formula & space group & system & theory & remark & result \\
\hline
Sn$_{4}$SiGe$_{5}$ & Imm2 & under biaxial strain of -1% in the (010) plane & DFT (r2SCAN) & without LO-TO splitting & highest Γ-point phonon frequency 358 cm-1 \\
Hf$_{3}$Se$_{4}$Te$_{2}$ & C2/m & under biaxial strain of -3% in the (100) plane & r2SCAN+rVV10 & - & calculated E$_{g}$ 0.00 eV \\
Al$_{2}$Ni$_{3}$In & R-3m & - & DFT (PBEsol) & - & lowest zone-center optical phonon frequency (negative if imaginary) -87.59 cm-1 \\
Cs$_{2}$Au$_{2}$TiS$_{4}$ & C222 & - & DFT (PBEsol) & - & K$_{0}$ 33 GPa \\
Hf$_{3}$ZrB$_{4}$ & Cm & - & MACE-MPA-0 (machine-learned potential) & - & cell volume per atom 12.9 Å3/atom \\
Li2AuCoO4 & Pm & - & DFT (PBEsol) & - & harmonic average of the effective mass of holes over crystal directions 3.115 m_e; highest Γ-point phonon frequency of the simulation cell 656.9 cm-1; largest atomic spin magnetic moment 1.429 μ_B \\
Mg2ZnS3 & Cc & - & hybrid DFT (HSE06) & - & calculated density 2.672 g cm⁻³; average nearest-neighbor distance ⟨d$_{NN}$⟩ 2.388 Å; unit-cell edge length a 6.837 Å; lattice constant b 11.86 Å; c-axis length 6.830 Å; conventional unit cell angle β 109.4 degrees \\
Sr$_{2}$SSe & P4/mmm & - & AM05 & - & calculated E$_{g}$ 2.24 eV \\
Ba$_{4}$SSe$_{3}$ & Pmmm & - & DFT (PBEsol) & - & lowest zone-center optical phonon frequency (negative if imaginary) 54.00 cm-1; average high-frequency dielectric constant 5.373; average lattice thermal conductivity at room temperature 4.533 W/m-K; average lattice thermal conductivity of the isotopically pure crystal at room temperature 4.576 W/m-K; static refractive index n(0) averaged over directions 2.318 \\
CdAl$_{4}$As$_{4}$Se & R3m & at the lattice parameters of CdAl$_{4}$As$_{4}$S & DFT (r2SCAN) & - & calculated min. direct gap 2.272 eV \\
LaSc$_{2}$Ga$_{2}$ & I4/mmm & - & AM05 & - & E$_{form}$ -0.51 eV/atom \\
SrAgO$_{2}$ & C2/m & +2.4% [001] uniaxial strain, lateral dimensions fixed & DFT (r2SCAN) & - & lowest zone-center optical phonon frequency (negative if imaginary) 65.02 cm-1 \\
Ba$_{4}$Mn$_{4}$Sn$_{3}$Ge & I4mm & - & MACE-MPA-0 (machine-learned potential) & not the ground state & cell volume per atom 29.8 Å3/atom \\
CdBe$_{4}$S$_{2}$Se$_{3}$ & Imm2 & - & hybrid DFT (HSE06) & - & calculated min. direct gap 3.090 eV \\
InAl5P4As2 & P3m1 & - & DFT-LDA & - & E$_{form}$ -0.48 eV/atom \\
phi-AgIn$_{2}$ & I4/mcm & - & hybrid DFT (HSE06) & - & near-Fermi-level density of states (DOS, window half-width ≈ 0.4 eV) 0.334 states/eV per atom \\